r2SCAN with HSE06 band edges gives Sc on the Ta site in wolframite-type ScTaO4 (under the most favorable growth conditions for the defect) (remark: further charges may be stable) a formation energy with Fermi level at valence band top (charge +3) of 1.29 eV, a formation energy with Fermi level at valence band top (charge +2) of 1.84 eV, a formation energy with Fermi level at valence band top (charge 0) of 3.86 eV, a formation energy with Fermi level at valence band top (charge -1) of 4.62 eV and a formation energy with Fermi level at valence band top (charge -2) of 6.14 eV.

r2SCAN with HSE06 band edges gives a vacant La site in LaMg2NbN4 in Pmn21, orthorhombic (under the most favorable growth conditions for the defect) (remark: further charges may be stable) a formation energy with Fermi level in mid gap of 5.61 eV.